Calculated properties

| crystal | space group | system | method | remark | result |
|---|---|---|---|---|---|
| NaCl-type Al0.75Sc0.25N with 8.33% Ca and 8.33% Zr substitution on the cation sublattice | - | stress-free, one quasi-random Al28Sc12Zr4Ca4N48 cell | r2SCAN+rVV10 | this method missed its lab check | energy relative to the wurtzite phase 105.0 meV per formula unit |
| TiSi | #62 | phosphorus trapped by the titanium vacancy, P next to 2 Si and 6 Ti, one Si atom moved from its own site to a site of Ti, including the vacancy's formation, P taken from PH3 with release of H2, removed Ti referred to the pure element | r²SCAN | not checked against measurements | solution energy (without zero-point energy) 3.68 eV; solution energy (with zero-point energy) 3.49 eV |
| SiO2 on (001)-oriented Si | - | added P atom (bonded to 3 Si at 2.22 to 2.28 Å; 3.9 Å into the Si from the interface) at P on Si's site with added H (charge 0; 3.2 Å into the Si from the interface) in a stack | HSE | one small model of the interface | intrinsic-atomic-orbital (IAO) charge of P (ground state) -0.27 e |
| ordered AlSb0.5As0.5 | #115 | hafnium at the aluminum position (Hf_Al), an ordered alloy, in the growth that favours it most, with chemical potentials relative to the elements of -1.61 eV for Hf and -0.48 eV for Al | r2SCAN+rVV10 with HSE06 band edges + a polaron self-interaction correction | not checked against measurements | formation energy with Fermi level at valence band top (charge 0) 2.46 eV |